Calculated properties

According to MACE-MPA-0 (machine-learned potential), BaSrZr2O6 (P4/mmm) (+1.6% uniaxial strain along [100]) has an energy relative to the unstrained cell of 3.016 meV/atom and a uniaxial stress, positive in tension of 3.915 GPa.

According to DFT (LDA), cubic Na3OI (Pm-3m) (biaxial ε∥ = -2.4%, (001) plane) has an energy relative to the unstrained cell of 5.993 meV/atom and a mean in-plane stress, positive in tension of -2.186 GPa.

According to DFT-PBE, β-PbO2 (P42/mnm) (-2% uniaxial strain along [001]) has an energy relative to the unstrained cell of 3.067 meV/atom and a uniaxial stress, positive in tension of -3.223 GPa.

According to SevenNet-l3i5 (machine-learned potential), tetragonal ScHf3Al12 (P4mm) (ε_[001] = -2%, uniaxial) has an energy relative to the unstrained cell of 2.133 meV/atom and a uniaxial stress, positive in tension of -1.945 GPa.

At the DFT-PBEsol level, perovskite-type RbNbO3 (Amm2) (+2.4% [001] uniaxial strain, lateral dimensions fixed) shows an energy relative to the unstrained cell of 3.361 meV/atom and a uniaxial stress, positive in tension of 3.554 GPa.

According to Stillinger-Weber (force field), orthorhombic Zn5SSe2Te2 (Imm2) (ε_[100] = -2.4%, uniaxial) has an energy relative to the unstrained cell of 4.801 meV/atom and a uniaxial stress, positive in tension of -2.609 GPa.

At the PET-OMAD-S (machine-learned potential) level, tetragonal InGa2Bi3 (I-4m2) (biaxial ε∥ = +3%, (001) plane) shows an energy relative to the unstrained cell of 7.779 meV/atom and a mean in-plane stress, positive in tension of 1.210 GPa.

At the rigid-ion Morse (force field) level, cubic BaTiO3 (Pm-3m) (+1.5% [001]/[110] shear strain) shows an energy relative to the unstrained cell of 1.175 meV/atom and a shear stress of 1.958 GPa.

According to PET-OMAD-S (machine-learned potential), a two-dimensional crystal of GaS (+3% in-plane uniaxial strain perpendicular to the shortest lattice vector) has an energy relative to the unstrained cell of 5.878 meV/atom and a uniaxial stress, positive in tension of 2.188 N/m.

At the SevenNet-0 (machine-learned potential) level, Nb3VO8 (P2/m) (-1.5% biaxial strain in the (001) plane) shows an energy relative to the unstrained cell of 2.441 meV/atom and a mean in-plane stress, positive in tension of -2.103 GPa.

At the PET-MAD-S 1.6 (machine-learned potential) level, monoclinic In4AlGa3N7P (Pm) (under biaxial strain of +4.5% in the (001) plane, other dimensions fixed) shows an energy relative to the unstrained cell of 52.85 meV/atom and a mean in-plane stress, positive in tension of 12.10 GPa.

At the DFT-PBE level, GaBP2 (R3m) (+2% biaxial strain in the (0001) plane, other dimensions held) shows an energy relative to the unstrained cell of 9.309 meV/atom and a mean in-plane stress, positive in tension of 4.482 GPa.

At the RPBE+D3 level, hexagonal GaN (biaxial ε∥ = +1%, (0001) plane) shows an energy relative to the unstrained cell of 2.642 meV/atom and a mean in-plane stress, positive in tension of 3.805 GPa.

According to PET-OMat-S (machine-learned potential), Zr2MoRh3 (R-3m) (+1.5% biaxial strain in the (0001) plane) has an energy relative to the unstrained cell of 6.944 meV/atom and a mean in-plane stress, positive in tension of 4.273 GPa.

According to r²SCAN+SOC, cubic perovskite NaTaO3 (+1.5% [110]/[001] shear strain) has an energy relative to the unstrained cell of 0.735 meV/atom and a shear stress of 1.284 GPa.

According to DFT (LDA), monoclinic Ge4N4OS (Cm) (biaxial ε∥ = -2%, (001) plane) has an energy relative to the unstrained cell of 7.597 meV/atom and a mean in-plane stress, positive in tension of -4.054 GPa.